Calculated properties

AgInGa4Te3SSe4 in Cm, #8 by SevenNet-0 (machine-learned potential) -> bulk modulus 29 GPa
CdHgC4N4Se4 in I-4, #82 by r²SCAN -> static permittivity 6.0